Calculated properties

Crystal & Symmetry & Functional & Result \\
\hline
Cs$_{3}$La$_{2}$Te$_{6}$Y & C2/m & r2SCAN+rVV10 & average Bader charge of Cs 0.76 e; average Bader charge of La 1.77 e; average Bader charge of Y 1.89 e; average Bader charge of Te -1.28 e \\
weberite-type Ag$_{2}$F$_{7}$GaNi & - & r2SCAN+U & average Bader charge of Ag 0.81 e; average Bader charge of Ni 1.52 e; average Bader charge of Ga 2.21 e; average Bader charge of F -0.76 e \\
Al$_{2}$LaY & Amm2 & DFT (r2SCAN) & average Bader charge of La 1.20 e; average Bader charge of Y 1.50 e; average Bader charge of Al -1.35 e \\
Rb$_{2}$LiCmCl$_{6}$ & Fm-3m & r2SCAN+rVV10 & average Bader charge of Rb 0.89 e; average Bader charge of Li 0.91 e; average Bader charge of Cm 2.02 e; average Bader charge of Cl -0.79 e \\
La6IrP2S3 & C2/m & r2SCAN+rVV10 & average Bader charge of La 1.63 e; average Bader charge of Ir -1.84 e; average Bader charge of P -1.80 e; average Bader charge of S -1.45 e \\
FeSn2(CN)6 & P-3 & r2SCAN+rVV10 & average Bader charge of Fe 1.06 e; average Bader charge of Sn 1.47 e; average Bader charge of C 0.89 e; average Bader charge of N -1.56 e \\
CuP$_{2}$Pa & I4/mmm & DFT (r2SCAN) & average Bader charge of Pa 1.81 e; average Bader charge of Cu 0.14 e; average Bader charge of P -0.98 e \\
CaIn$_{2}$Sn$_{2}$ & Cmcm & DFT (r2SCAN) & average Bader charge of Ca 1.33 e; average Bader charge of In -0.15 e; average Bader charge of Sn -0.52 e \\
LaPPd$_{5}$ & P4/mmm & DFT (r2SCAN) & average Bader charge of La 1.48 e; average Bader charge of Pd -0.29 e; average Bader charge of P -0.05 e \\
Ga$_{2}$Sc$_{8}$Si & C2/m & DFT (r2SCAN) & average Bader charge of Sc 1.05 e; average Bader charge of Ga -2.63 e; average Bader charge of Si -2.88 e \\
CuNbPd & I4mm & DFT (r2SCAN) & average Bader charge of Nb 0.85 e; average Bader charge of Pd -0.60 e; average Bader charge of Cu -0.25 e \\
CrMg$_{3}$Pt$_{12}$ & P4/mmm & DFT (r2SCAN) & average Bader charge of Mg 1.66 e; average Bader charge of Cr 1.21 e; average Bader charge of Pt -0.52 e \\
ZnAl2Se3S & P1 & DFT (r2SCAN) & average Bader charge of Zn 0.87 e; average Bader charge of Al 2.26 e; average Bader charge of Se -1.32 e; average Bader charge of S -1.43 e \\
Ba$_{3}$GeO$_{5}$ & P4/ncc & DFT (r2SCAN) & average Bader charge of Ba 1.56 e; average Bader charge of Ge 2.34 e; average Bader charge of O -1.41 e \\
Br$_{6}$CdLi$_{2}$Sn & R3 & r2SCAN+rVV10 & average Bader charge of Li 0.91 e; average Bader charge of Cd 1.10 e; average Bader charge of Sn 1.21 e; average Bader charge of Br -0.69 e \\
Sr4AlRuO8 & Cmmm & DFT (r2SCAN) & average Bader charge of Sr 1.59 e; average Bader charge of Al 2.59 e; average Bader charge of Ru 2.07 e; average Bader charge of O -1.38 e \\
Ca$_{6}$O$_{8}$Sn & Fm-3m & DFT (r2SCAN) & average Bader charge of Ca 1.55 e; average Bader charge of Sn 2.43 e; average Bader charge of O -1.47 e \\
BaCl$_{5}$MnTl & C2/c & r2SCAN+U+rVV10 & average Bader charge of Tl 0.78 e; average Bader charge of Ba 1.62 e; average Bader charge of Mn 1.42 e; average Bader charge of Cl -0.76 e \\
F$_{5}$O$_{2}$Pb$_{2}$V & P-1 & DFT (r2SCAN) & average Bader charge of Pb 1.63 e; average Bader charge of V 2.37 e; average Bader charge of O -0.92 e; average Bader charge of F -0.76 e \\
HfPdCuAl & P-6m2 & DFT (r2SCAN) & average Bader charge of Hf 1.72 e; average Bader charge of Pd -1.92 e; average Bader charge of Cu -1.26 e; average Bader charge of Al 1.46 e \\
C22H14O & P-1 & r2SCAN+rVV10 & average Bader charge of C 0.02 e; average Bader charge of H 0.05 e; average Bader charge of O -1.17 e \\
VOF2 & P1 & r2SCAN+U & average Bader charge of V 2.29 e; average Bader charge of O -0.88 e; average Bader charge of F -0.71 e \\
Cs$_{2}$LiMnO$_{4}$ & Cmc2$_{1}$ & r2SCAN+U & average Bader charge of Cs 0.86 e; average Bader charge of Li 0.89 e; average Bader charge of Mn 1.94 e; average Bader charge of O -1.14 e \\
CsAcHgTe3 & Cmcm & r2SCAN+rVV10 & average Bader charge of Cs 0.79 e; average Bader charge of Hg 0.03 e; average Bader charge of Ac 1.92 e; average Bader charge of Te -0.91 e \\